SrHfO3(001) with a TiAl(101) overlayer by r2SCAN+rVV10 with HSE06 band edges → Schottky barrier Φn 0.98 eV
Ca contact on AlGaN2(0001) by r2SCAN with HSE06 band edges (remark: this method failed its lab check) → Schottky barrier Φn -0.19 eV, Schottky barrier Φp 4.38 eV
Zr0.8Ga0.2O1.9 on a single-layer MoS2 substrate by r2SCAN with hybrid band edges (remark: a learned potential made the glass; this method failed its lab check) → ΔEc (Zr0.8Ga0.2O1.9 relative to MoS2) 1.73 eV, ΔEv (hole barrier) 1.715 eV
Cu(100) contact to single-layer WSSe (S side down) by r2SCAN+rVV10 with HSE06 band edges (remark: this method failed a lab check: a barrier's change between two contacts, against spectra) → Schottky barrier Φn 0.497 eV, Schottky barrier Φp 1.433 eV
Ti5Sn3 contact on InGaP2(001) by r2SCAN with HSE06 band edges (remark: this method failed its lab check) → Schottky barrier Φn 0.90 eV, Schottky barrier Φp 0.83 eV
TiGa3 on O-terminated diamond(001) by r2SCAN with HSE06 band edges (remark: this method failed its lab check) → Schottky barrier Φn 2.79 eV, Schottky barrier Φp 2.51 eV
LaOBr(001) with a Sr(111) overlayer by r2SCAN+rVV10 with HSE06 band edges → Schottky barrier Φn 0.44 eV
YSb contact on AlN(0001) by r2SCAN with HSE06 band edges (remark: this method failed its lab check) → Schottky barrier Φn 2.43 eV, Schottky barrier Φp 3.18 eV
cubic V3Sb(110) deposited on zinc-blende AlSb(110) by r2SCAN+rVV10 with HSE06 band edges (remark: this method failed a lab check: a barrier's change between two metals on one substrate) → Schottky barrier Φn 0.82 eV, Schottky barrier Φp 0.73 eV
quartz-structured GeO2(0001) with a Pt(111) overlayer by r2SCAN+rVV10 with HSE06 band edges → Schottky barrier Φn 1.22 eV
cubic ScPd3(110) deposited on cubic MgAl2O4(110) by r2SCAN+rVV10 with HSE06 band edges (remark: this method failed a lab check: a barrier's change between two metals on one substrate) → Schottky barrier Φn 3.06 eV, Schottky barrier Φp 4.21 eV
Ni3Sn4 contact on 4H-SiC(0001) by r2SCAN with HSE06 band edges (remark: this method failed its lab check) → Schottky barrier Φn 1.46 eV, Schottky barrier Φp 1.68 eV
MgO on a GaSb substrate by r2SCAN with hybrid band edges (remark: a learned potential made the glass; this method failed its lab check) → ΔEc (MgO relative to GaSb) 1.693 eV, ΔEv (hole barrier) 3.451 eV
hexagonal La(0001) deposited on orthorhombic PbO(100) by r2SCAN+rVV10 with HSE06 band edges (remark: this method failed a lab check: a barrier's change between two metals on one substrate) → Schottky barrier Φn 0.07 eV, Schottky barrier Φp 2.83 eV
Ni2In contact on AlAs(110) by r2SCAN with HSE06 band edges (remark: this method failed its lab check) → Schottky barrier Φn 0.94 eV, Schottky barrier Φp 1.06 eV
Gd contact on O-terminated diamond(111) by r2SCAN with HSE06 band edges (remark: this method failed its lab check; 4f levels left out) → Schottky barrier Φn 4.29 eV, Schottky barrier Φp 1.01 eV
PdSn4 contact on 4H-SiC(000-1) by r2SCAN with HSE06 band edges (remark: this method failed its lab check) → Schottky barrier Φn 2.42 eV, Schottky barrier Φp 0.72 eV
ErScO3 on a GaN substrate by r2SCAN with hybrid band edges (remark: a learned potential made the glass; this method failed a lab check: barrier for electrons; 4f levels left out) → ΔEc (ErScO3 relative to GaN) 1.362 eV
rock-salt NdS(100) deposited on cubic ScPtSb(100) by r2SCAN+rVV10 with HSE06 band edges (remark: this method failed a lab check: a barrier's change between two metals on one substrate; 4f levels left out) → Schottky barrier Φn 0.72 eV, Schottky barrier Φp 0.06 eV
Nb5Si3 contact on Si(001), with interfacial Pt by r2SCAN with HSE06 band edges (remark: this method failed its lab check) → Schottky barrier Φn 0.54 eV, Schottky barrier Φp 0.58 eV
Mo3Si contact on Ga2AsSb(001) by r2SCAN with HSE06 band edges (remark: this method failed a lab check: a barrier's change between two contacts on one III–V crystal; this method failed a lab check: a barrier's change between two nitrides or other such compounds on Si or Ge) → Schottky barrier Φn 0.10 eV, Schottky barrier Φp 0.31 eV
Ca-ended CaSnO3(010) with a Rh(001) overlayer by r2SCAN+rVV10 with HSE06 band edges → Schottky barrier Φn 0.80 eV
Cu3Au(111) on CaF2(110) (fluorite structure) by r2SCAN+rVV10 with HSE06 band edges → Schottky barrier Φn 4.42 eV
orthorhombic TiGe2(010) deposited on cubic GaSb(111)A by r2SCAN+rVV10 with HSE06 band edges (remark: this method failed a lab check: a barrier's change between two metals on one substrate) → Schottky barrier Φn 0.53 eV, Schottky barrier Φp 0.09 eV
amorphous Ti0.6Tb0.4O1.8 on 4H-SiC by r2SCAN with hybrid band edges (remark: a learned potential made the glass; this method failed a lab check: barrier for electrons; 4f levels left out) → ΔEc (Ti0.6Tb0.4O1.8 relative to 4H-SiC) -0.163 eV
Sn(100) contact to single-layer GeS by r2SCAN+rVV10 with HSE06 band edges (remark: this method failed a lab check: a barrier's change between two contacts, against spectra) → Schottky barrier Φn 1.077 eV, Schottky barrier Φp 1.323 eV
NaTaO3(001) with a Cu(111) overlayer by r2SCAN+rVV10 with HSE06 band edges → Schottky barrier Φn 0.28 eV
PtCoO2 contact on Si(110) by r2SCAN with HSE06 band edges (remark: this method failed its lab check) → Schottky barrier Φn 0.04 eV, Schottky barrier Φp 1.08 eV
Tl(0001) on HfO2(100) (polar orthorhombic hafnia structure) by r2SCAN+rVV10 with HSE06 band edges → Schottky barrier Φn 1.46 eV
Ru(0001) on YAlO3(100) (orthorhombic perovskite structure) by r2SCAN+rVV10 with HSE06 band edges → Schottky barrier Φn 3.45 eV
P63/mmc Ti(10-10) on Fm-3m GeTe(100) by r2SCAN+rVV10 with HSE06 band edges (remark: this method failed a lab check: a barrier's change between two metals on one substrate) → Schottky barrier Φn 0.42 eV, Schottky barrier Φp -0.14 eV
WC-type MoP(10-10) deposited on tetragonal BaAu2O4(101) by r2SCAN+rVV10 with HSE06 band edges (remark: this method failed a lab check: a barrier's change between two metals on one substrate) → Schottky barrier Φn 1.09 eV, Schottky barrier Φp 1.92 eV